At the optB86b-vdW level, monoclinic GaAuI4 (space group P2/c) shows a density of 5.43 g/cm³ and an energy above competing phases of 49 meV/atom.

According to DFT (r2SCAN), hexagonal Sc3SiN2 (space group P63/mmc) has a density of 3.83 g/cm³, an energy above competing phases of 98 meV/atom, a cohesive energy of 6.03 eV/atom and a states at Fermi level of 0.18 per eV per atom.

According to DFT (r2SCAN), orthorhombic AlFe2Y (space group Pmma) has a density of 5.45 g/cm³, an energy above competing phases of 3 meV/atom, a cohesive energy of 4.50 eV/atom and a states at Fermi level of 0.49 per eV per atom.

At the DFT (PBEsol) level, rhombohedral zirconium monoboride (space group R-3m) shows a density of 6.24 g/cm³, an energy above competing phases of 37 meV/atom and a states at Fermi level of 0.33 per eV per atom. In the lab, ZrB (NaCl type, Fm-3m) shows a density of 6.7 g/cm³ (from X-rays).

At the DFT (r2SCAN) level, cubic cerium antimonide (space group Fm-3m) shows a density of 6.37 g/cm³, an energy above competing phases of -232 meV/atom, a cohesive energy of 4.67 eV/atom and a states at Fermi level of 0.31 per eV per atom.

According to DFT (r2SCAN), Th6Mn23-type Fe23Zr6 has a density of 7.50 g/cm³, an energy above competing phases of 5 meV/atom, a cohesive energy of 5.01 eV/atom and a states at Fermi level of 0.58 per eV per atom.

At the revTPSS level, tetragonal Zn3PdSc4 (space group P4/mmm) shows a density of 5.57 g/cm³ and a states at Fermi level of 0.80 per eV per atom.

At the DFT (r2SCAN) level, orthorhombic calcium pyrotantalate (space group Cmcm) shows a density of 6.26 g/cm³, an energy above competing phases of 36 meV/atom and a cohesive energy of 6.92 eV/atom.